Calculated properties

DFT (r2SCAN) run on Pb3Sn2SeTe4 (space group I4/mmm), (100) surface, 8.9 Å film finished: calculated E_g^dir = 0.733 eV
MACE-MPA-0 (machine-learned potential) run on Ac4Cu4O4Se3S (space group I4mm) finished: K_0 = 65 GPa
DFT (r2SCAN) run on IrCo3Ni2 (space group P3m1), (11-20) surface, 7.7 Å film (remark: doubtful: it includes the strain energy of another functional's geometry) finished: specific surface energy = 2.41 J m⁻²
BEEF-vdW run on UCoP2 (space group P4/nmm) finished: net spin moment = 0.52 μB per atom
hybrid DFT (HSE06) run on AuBr4Rb (space group P21/c) finished: calculated E_gap = 2.62 eV
DFT (r2SCAN) run on Al2B3GaIn2P8 (space group P222) finished: cell volume per atom = 17.9 Å^3/atom
rSCAN run on NbWAl6 (space group C2/m), neutral Al vacancy (next to 8 Al, 3 Nb and 1 W), 24-atom cell finished: near-Fermi-level density of states (DOS, window half-width ≈ 0.4 eV) = 0.206 states/eV per atom
DFT-LDA run on PuRh2 (space group Fd-3m) finished: near-Fermi-level density of states (DOS, window half-width ≈ 0.4 eV) = 2.176 states/eV per atom, spin polarization near E_F = 74.77 %, maximum atom-resolved spin moment = 4.682 μ_B
r2SCAN+SOC run on P3Pd7ScSr2 (space group I-4m2), barium atom occupying a strontium lattice site (Ba_Sr), 1 out of 4 finished: substitution energy E_sub = 0.51 eV
MACE-MPA-0 (machine-learned potential) run on CaSSeY (space group R3m) finished: E_f = -1.97 eV atom⁻¹
DFT (PBEsol) run on CuPdSn2 (space group P-3m1), neutral antisite copper on the palladium sublattice (Cu_Pd), pure-element reservoirs, 36-atom supercell finished: energy of formation = 1.02 eV
DFT (r2SCAN) run on delta-Al3FeSi2 (space group Pbcn), zinc atom occupying an iron lattice site (Zn_Fe), 1 out of 4 finished: a = 6.021 Å, lattice parameter b = 6.011 Å, unit cell dimension c = 9.736 Å, mean dopant-site bond length (CN = 10) = 2.624 Å, relative change in volume per atom = 3.262 %
MACE-MPA-0 (machine-learned potential) run on SrYZn2Ga2 (space group P-3m1), neutral Ga-on-Y antisite, 24-atom cell, from the pure elements finished: energy of formation = 2.22 eV
PBEsol+DMFT run on FeLa2O6Sc (space group P-1) (remark: not the ground state) finished: max. long-lived d moment (PM state) = 4.687 μ_B, highest instantaneous on-site magnetic moment of the d electrons = 4.716 μ_B
GAM run on Heusler NbCo2Al (space group Fm-3m), Cd substituting for Co, 25% Cd finished: near-Fermi-level density of states (DOS, window half-width ≈ 0.4 eV) = 0.671 states/eV per atom, spin polarization near E_F = -15.60 %, total magnetization of the cell = 3.008 μ_B, maximum atom-resolved spin moment = 1.383 μ_B
DFT-LDA run on AsLaSbY (space group R3m), neutral interstitial antimony (Sb_i), pure-element reservoirs, 28-atom supercell (remark: doubtful: it includes the strain energy of another functional's geometry) finished: energy of formation = 1.64 eV
DFT (PBEsol) run on In2PdPtTi2 (space group P-6m2), gallium atom occupying an indium lattice site (Ga_In) (next to 3 Pd, 2 Pt and 6 Ti), 1 out of 12 finished: near-Fermi-level density of states (DOS, window half-width ≈ 0.4 eV) = 0.725 states/eV per atom
DFT (r2SCAN) run on gamma AlTi, iron atom occupying an aluminum lattice site (Fe_Al), 6.25% Fe substitution (remark: doubtful: the cells may be in different spin or electronic states, so their differences needn't come from the stated change) finished: near-Fermi-level density of states (DOS, window half-width ≈ 0.4 eV) = 0.796 states/eV per atom
DFT (PBEsol) run on Al2C4Ta3Zr3 (space group P3m1), germanium atom occupying an aluminum lattice site (Ge_Al) (next to 6 Al, 3 Ta and 3 Zr), 1 out of 6 finished: near-Fermi-level density of states (DOS, window half-width ≈ 0.4 eV) = 0.309 states/eV per atom
r2SCAN+SOC run on CHfNZr (space group P3m1) finished: near-Fermi-level density of states (DOS, window half-width ≈ 0.2 eV) = 0.227 states/eV per atom
hybrid DFT (HSE06) run on Pt3Sb2 (space group Ibam), (110) surface plane, d_slab = 11.1 Å finished: workfunction = 4.58 eV
optB88-vdW run on C11b AlCr2, vanadium atom occupying a chromium lattice site, 1 out of 18 (remark: doubtful: it includes the strain energy of another functional's geometry) finished: substitution energy E_sub = -0.06 eV
rVV10 run on ordered In0.625Ga0.375Te0.5Se0.5 (space group Cm), freestanding sheet, 2-layer stack (remark: doubtful) finished: IP = 5.22 eV
r2SCAN+rVV10 run on Heusler AlMnRh2, (110) surface plane, d_slab = 8.4 Å finished: specific surface energy = 2.45 J m⁻²